r2SCAN meta-GGA gives BaSr2Zn2 (C2/m) a DOS spin polarization at E_F of 18 %.